crystal, space group, system, functional, remark, result
Hf-substituted perovskite SrTiO₃ (5 Hf on Ti sites per 8 formula units), -, "one SQS supercell relaxed to zero stress, P1 symmetry, pseudocubic a ≤ b ≤ c", PBEsol on r2SCAN+rVV10 geometries, not checked against measurements, mean Born effective charge of Hf along a 5.88 e; mean Born effective charge of Hf along b 5.87 e; mean Born effective charge of Hf along c 6.16 e; mean Born effective charge of O along a -2.82 e; mean Born effective charge of O along b -2.83 e; mean Born effective charge of O along c -2.90 e
Sn on Se's site in free-standing monolayer SnSe (puckered), -, -, rev-vdW-DF2, an unsure charge correction; such values missed their lab check, transition level above valence band (+2/0) 0.10 eV; transition level below conduction band (+2/0) 0.91 eV; transition level relative to the vacuum level (+2/0) -4.43 eV
the gas-phase dissociation SiH2I⁺ → SiHI + H⁺, -, -, ωB97M-V//ωB97X-D3(BJ), not checked against measurements, dissociation energy at 0 K 8.28 eV
pre-reactive complex for WCl₅ + Si(OH)₂(OSiH₃)₂ → W(OSi(OH)(OSiH₃)₂)Cl₄ + HCl (gas phase), -, doublet; second reactant: a molecular model of a geminal silanol; surface modeled: silica, ωB97X-D3(BJ), -, entropy at 298 K and 1 bar relative to the separated reactants -192.1 J/(mol K); total Hirshfeld charge on the first reactant's atoms -0.13 e; net spin population on the first reactant's atoms 0.98
SiCl₂OCH₃ on the Si-terminated (101̄2) surface of NbSi₂, -, -, rev-vdW-DF2, -, shortest bond from adsorbate O to surface Si 1.81 Å; shortest bond from adsorbate Si to surface Nb 2.61 Å; shortest bond from adsorbate Si to surface Si 2.68 Å; C-H bond length within the adsorbate 1.10 Å; C-O bond length within the adsorbate 1.46 Å; O-Si bond length within the adsorbate 1.82 Å
reaction Ni(iPr-amd)2(g) + SiH2Cl2(g) → NiSi(s) + 2 CH3CH(CH3)NCCH2(g) + 2 CH3CN(g) + C2H2(g) + 4 H2(g) + 2 HCl(g), -, "iPr-amd: N,N'-diisopropylacetamidinate", RPBE//rev-vdW-DF2, "this method missed its lab check, putting depositions too far uphill", electronic reaction energy 7.02 eV; reaction free energy with each gas at 1 bar (200 °C) -0.80 eV; reaction free energy with each gas at 1 bar (300 °C) -2.16 eV; reaction free energy with each gas at 1 bar (400 °C) -3.52 eV
gas-phase fragmentation [CHFBr₂]⁻ (weakly associated fragments) → [CHBr₂]⁻ + F, -, -, ωB97M-V//ωB97X-D3(BJ), not checked against measurements, dissociation energy at 0 K 3.96 eV
2H-MoSe₂, -, interstitial As atom (Asᵢ), r2SCAN+rVV10 with HSE06 band edges, a lower state may be missing; a charge may not be stable; a further charge may be stable, highest stable charge 3 e
wurtzite GaN, -, "Sn-vacancy pair (Sn_Ga–V_N), overall spin moment 0 μB when the defect charge is +2, 1 μB when it is +1", DD-r2SCAN, "such barriers missed their lab check, and real ones can be far lower", Marcus capture barrier (electron capture at charge +2) 0.02 eV; classical capture barrier from the configuration-coordinate curves (hole capture at charge +1) 1.44 eV; Marcus capture barrier (hole capture at charge +1) 1.39 eV
amorphous MoO₃ with 4.1 OH/nm² (model of the native oxide on Mo), -, "reaction O-H* + HfCl4 → O-HfCl3* + HCl, 1.46 nm² slab cell, gas phase at 10 Pa", transition-state theory on ωB97M-V//r2SCAN+rVV10, not checked against measurements; one patch of a glass that a learned potential made, Arrhenius activation energy of desorption of the gaseous product (250 °C) 0.46 eV; log10 of the rate constant of desorption of the gaseous product in s⁻¹ (250 °C) 11.1
"initially bare Si0.5Ge0.5(100), with buckled dimers (p(2×2)), after adsorbing 1.6 HCl per nm²", -, "removal of one surface atom as GeH(g), cell area 1.23 nm²", rev-vdW-DF2//r2SCAN+rVV10, not checked against measurements; an upper bound; one random arrangement of the alloy, "removal energy (at the easiest site found, with any ligands taken from the surface) 5.67 eV"
homogeneous gas-phase protolytic reaction between SiCl(CH₃)₃ and HCOOH producing Si(CH₃)₃(OCHO) and HCl, -, -, r2SCAN-D4//ωB97X-D3(BJ), the same calculation in ωB97M-V missed its lab check on activation energies, "activation enthalpy at 298 K (from separated reactants, singlet path) 87.8 kJ/mol"
the reaction cyclo[CCH2CH2CHCHCH2CH2CH]* + O* → cyclo[CCH2CH2CHCHCHCH2CH]* + OH* on Rh(211), -, -, rev-vdW-DF2, "a lower path, on which other bonds change too, may exist", C-H distance in the transition state (breaking bond) 1.37 Å; H-O distance in the transition state (forming bond) 1.24 Å; magnitude of the transition state's imaginary frequency (rigid slab) 1444 cm-1; net Bader charge on the adsorbate in the transition state -0.80 e; zero-point correction to the forward barrier -0.14 eV
short-circuited TiN(111)/Hf₀.₅Zr₀.₅O₂(001)/TiN(111) capacitor with a polar Pca2_1 film and Ti-terminated electrodes, -, "8 cation planes thick, ordered alloy, rock-salt TiN strained to fit the film, abrupt single-domain model, polarization counted from cubic fluorite, with 1/6 O removed for each outermost cation at its top interface", RPBE on r2SCAN+rVV10 geometries, "not checked against measurements; a band edge is near the Fermi level in r2SCAN+rVV10, so carriers may spill into the film; such voltages were far off in lab checks, mostly with the wrong sign", "built-in voltage (top electron barrier minus bottom, at zero displacement field) -0.12 V"
the gas-phase reaction SiCl3(CH2CH2CH3) + Si(O)(OSiH3)3 → SiCl3(CHCH2CH3) + Si(OH)(OSiH3)3, -, "second reactant: a molecular model of a non-bridging oxygen, which is an Si-O radical; surface modeled: silica", ωB97X-D3(BJ), -, C-H distance (reacting bond in the first reactant) 1.10 Å; C-H Mayer bond order (reacting bond in the first reactant) 0.90; Hirshfeld charge on the C at the reaction site in the first reactant -0.19 e
gaseous Ni(CH2CHCH2)Cp, -, -, PBE0-D3(BJ), -, dipole moment 0.60 D; HOMO energy -5.54 eV; calculated HOMO-LUMO gap 4.66 eV; zero-point energy 407.2 kJ/mol; standard entropy at 298 K 379 J/(mol K)
"OH- and H-passivated Si(100)-2×1 (one of each per dimer, OH lining one side of the row and H the other)", -, "O atom (in CO; bonded to C) of reacted CO (inserted into a surface Si-Si bond), at a coverage of 0.85/nm²", r2SCAN+rVV10, other products may be lower, bond length O-C 1.22 Å; height above the adsorbate-free surface's top heavy atom 0.7 Å
gas-phase reaction GaCl3(OMe2) → GaCl3 + Me2O, -, -, a collision-limit estimate on r2SCAN-D4//PBE0-D3(BJ), not checked against measurements, log10 of an upper bound on the high-pressure rate constant in s⁻¹ (200 °C) 6.7; log10 of an upper bound on the high-pressure rate constant in s⁻¹ (300 °C) 8.6; log10 of an upper bound on the high-pressure rate constant in s⁻¹ (400 °C) 10.0
polar Pca2₁ ZrO₂ containing Ga on 6.25% of cation sites together with compensating O-site vacancies on 1.56% of O sites, -, "fully relaxed, single Zr₃₀Ga₂O₆₃ SQS", GGA-PBEsol, not checked against measurements, Hill bulk modulus 194 GPa; Hill shear modulus 85 GPa
uncoated AlN(101̄0) substrate, -, "ordered monolayer of the thiol C12H26S (R-SH → RS* + H*, R = dodecyl, H* on a surface anion), 4.32 molecules/nm², 2 per cell", rev-vdW-DF2, this kind of calculation missed its lab check; such tilts were far too large, mean tilt of the tails from the surface normal 42.5 degrees
gaseous Nb(O)Me, -, name: methyloxoniobium, ωB97M-V without VV10//ωB97X-D3(BJ), -, dipole moment 3.96 D
amorphous SiO₂ surface bearing 4.1 OH groups per nm², -, "reaction Ru(tmm)(CO)3 → Ru(tmm)(CO)2* + CO (Ru(tmm)(CO)3 = tricarbonyl(trimethylenemethane)ruthenium) at a full inhibitor layer of methanesulfonic acid (bound by MeSO3H + OH* → CH3SO3* + H2O; 3.4 per nm²), less one molecule per cell,, supercell area of 1.45 nm²", rev-vdW-DF2//r2SCAN+rVV10, not checked against measurements; one patch of a glass that a learned potential made; the slab has a lower form, "transition-state energy (relative to the separated reactants) 1.24 eV; activation barrier (from the adsorbed state) 1.99 eV; shift of the transition-state energy by the inhibitor (inhibited less uninhibited surface, each at its best site) 0.15 eV"
VSi₂, #180, "slip by 1/3[2-1-10] on (01-10), cut between adjacent atomic planes with a spacing of 0.64 Å", PBEsol on r2SCAN geometries, not checked against measurements, unstable stacking fault energy (relaxed only along the normal) 3050 mJ/m²
elementary step SiH₂I₂* + * → SiH₂I* + I* on NiSi₂(111) with Si termination, -, -, harmonic transition-state theory on optB88-vdW//rev-vdW-DF2, the same calculation in rev-vdW-DF2 missed its lab check on barriers, "log10 of the forward rate constant in s⁻¹ (200 °C) 10.0; log10 of the forward rate constant in s⁻¹ (300 °C) 10.4; log10 of the forward rate constant in s⁻¹ (400 °C) 10.8; log10 of the backward rate constant in s⁻¹ (300 °C, per site at unit coverages) 1.0; log10 of the reaction probability per collision from the gas (300 °C) -1.1"